First-principles data

Crystal, Case, Functional, Remark, Binding energy (positive if bound) relative to 3 separate atoms of interstitial H 6.8 Å into the 4H-SiC (Fermi level at the CBM of 4H-SiC) [eV]
Si vacancy with added 3 H near the interface of SiO2 on 4H-SiC(11-20), 2.3 Å on the 4H-SiC side of interface 1, DFT (r2SCAN), one site in one model; not checked against measurements, 8.26